Computed values

triclinic Ir-Al compound Ir4Al5 (space group P-1, #2), on the lattice of Ag4Al5; HSE06; mean density of states in a window of roughly ±0.2 eV centred on EF 0.476 states/eV per atom
rhombohedral indium nickel arsenide (In2Ni3As) (space group R-3m, #166); PBEsol; mean density of states in a window of roughly ±0.2 eV centred on EF 0.477 states/eV per atom
Ag7Cu (space group C2/m); vdW-DF3-opt2; mean density of states in a window of roughly ±0.2 eV centred on EF 0.255 states/eV per atom
monoclinic Pt-Ag-Cu compound Pt3Ag2Cu2 (space group C2/m, #12), on the lattice of Co3Ag2Cu2; HSE12s (remark: doubtful: it relaxed to a cell whose proportions differ from the given one's by over 8%); mean density of states in a window of roughly ±0.2 eV centred on EF 0.409 states/eV per atom
hexagonal Ti3Cu4SiGe (space group P-6, #174), on the lattice of Hf3Cu4SiGe; PBEsol; mean density of states in a window of roughly ±0.2 eV centred on EF 0.528 states/eV per atom
delafossite PdCoO2 (space group R-3m), +2% uniaxial strain along [0001], other dimensions held; LDA; mean density of states in a window of roughly ±0.2 eV centred on EF 0.280 states/eV per atom; mean Fermi velocity ⟨vF⟩ 3.332 10⁵ m/s
orthorhombic Cu-Ag-In compound Cu2Ag6In (space group Immm, #71); SOGGA; mean density of states in a window of roughly ±0.2 eV centred on EF 0.294 states/eV per atom
tetragonal Zr2AuNiCu2In2 (space group P-4m2, #115); optPBE-vdW; mean density of states in a window of roughly ±0.2 eV centred on EF 0.249 states/eV per atom
CrB-type ScSi (space group Cmcm), at 4 GPa; LDA; mean density of states in a window of roughly ±0.2 eV centred on EF 0.534 states/eV per atom; mean Fermi velocity ⟨vF⟩ 4.163 10⁵ m/s
NiPtBi3 (space group P21/m); r²SCAN; mean density of states in a window of roughly ±0.2 eV centred on EF 0.486 states/eV per atom
Zr6In2N (space group P4/mmm); HSE06; mean density of states in a window of roughly ±0.2 eV centred on EF 0.672 states/eV per atom
rhombohedral Cd3Sn2S3Te2 (space group R3m, #160); BEEF-vdW; mean density of states in a window of roughly ±0.2 eV centred on EF 0.088 states/eV per atom
4H-Ag (space group P6_3/mmc, #194), -1% uniaxial strain along [0001]; SCC-DFTB (tight binding); mean density of states in a window of roughly ±0.2 eV centred on EF 0.344 states/eV per atom; mean Fermi velocity ⟨vF⟩ 11.47 10⁵ m/s
trigonal hafnium vanadium cadmium carbide (HfV3Cd2C2) (space group P3m1, #156); MS1 (remark: doubtful: the average over energy may be far from the value at the Fermi level itself, and can even change the other way); mean density of states in a window of roughly ±0.2 eV centred on EF 0.596 states/eV per atom
Rh2Ga2Sn (space group P-3m1); r²SCAN+SOC; mean density of states in a window of roughly ±0.2 eV centred on EF 0.474 states/eV per atom
tetragonal Pt-Ag-Ru compound PtAgRu6 (space group P4/mmm, #123), on the lattice of PtAgCu6; LDA; mean density of states in a window of roughly ±0.2 eV centred on EF 1.084 states/eV per atom
orthorhombic Ir-Pt compound Ir7Pt (space group Fmm2, #42), -3% uniaxial strain along [001]; LDA; mean density of states in a window of roughly ±0.2 eV centred on EF 1.224 states/eV per atom
hexagonal rhenium gallium carbide (Re2GaC) (space group P6_3/mmc, #194), at 10 GPa; PBEsol; mean density of states in a window of roughly ±0.2 eV centred on EF 0.772 states/eV per atom
trigonal NbMo2Se2Te4 (space group P3m1, #156); LDA; mean density of states in a window of roughly ±0.2 eV centred on EF 0.527 states/eV per atom
orthorhombic Sr-Ir-Ni compound SrIrNi (space group Imma, #74), +0.8% uniaxial strain along [100]; HSE12s+SOC; mean density of states in a window of roughly ±0.2 eV centred on EF 0.461 states/eV per atom
rhombohedral tantalum gallium selenide (Ta2GaSe2) (space group R-3m, #166); r²SCAN; mean density of states in a window of roughly ±0.2 eV centred on EF 0.426 states/eV per atom
cubic Zr-Co-Cu compound ZrCo4Cu (space group F-43m, #216), spins parallel; LDA; mean density of states in a window of roughly ±0.2 eV centred on EF 1.531 states/eV per atom; spin polarization near EF -51.88 %; max. atomic spin moment ms 0.846 μB
Lu5Se4S (space group I4/mmm), -3% biaxial strain in the (001) plane, other dimensions held; r²SCAN; mean density of states in a window of roughly ±0.2 eV centred on EF 0.303 states/eV per atom; ⟨σ∥⟩ (tension positive) -8.685 GPa
trigonal Co-Cu-Al compound CoCu3Al6 (space group P3m1, #156), -1% uniaxial strain along [1-100]; SG4; mean density of states in a window of roughly ±0.2 eV centred on EF 0.194 states/eV per atom
LaYFe2CSi2 (space group Cm), +1.2% uniaxial strain along [010]; WC; mean density of states in a window of roughly ±0.2 eV centred on EF 0.465 states/eV per atom
monoclinic sodium scandium manganese oxide (Na2ScMnO4) (space group P2/m, #10); optB88-vdW; mean density of states in a window of roughly ±0.2 eV centred on EF 0.103 states/eV per atom; spin polarization near EF 99.98 %; max. atomic spin moment ms 3.559 μB
monoclinic strontium copper titanium selenide (Sr2Cu2TiSe5) (space group C2/m, #12); r²SCAN; mean density of states in a window of roughly ±0.2 eV centred on EF 0.197 states/eV per atom
rhombohedral Ta-V-W compound Ta2V3W (space group R-3m, #166); r²SCAN (remark: doubtful: the average over energy may be far from the value at the Fermi level itself, and can even change the other way); mean density of states in a window of roughly ±0.2 eV centred on EF 0.497 states/eV per atom
orthorhombic Co-Ni-Cu compound CoNiCu3 (space group Imm2, #44); rMS-RPBEl; mean density of states in a window of roughly ±0.2 eV centred on EF 0.467 states/eV per atom; spin polarization near EF -27.26 %; max. atomic spin moment ms 1.865 μB
rhombohedral CeCdPO (space group R-3m, #166), on the lattice of CeZnPO; BEEF-vdW; mean density of states in a window of roughly ±0.2 eV centred on EF 1.281 states/eV per atom; spin polarization near EF 91.80 %; max. atomic spin moment ms 0.848 μB
trigonal ZrNbSe2Te2 (space group P-3m1, #164), on the lattice of ZrTiSe2Te2; HSE06; mean density of states in a window of roughly ±0.2 eV centred on EF 0.397 states/eV per atom
CoCu2Al3 (space group P4/mmm); PBEsol; mean density of states in a window of roughly ±0.2 eV centred on EF 0.361 states/eV per atom; spin polarization near EF -14.60 %; max. atomic spin moment ms 0.445 μB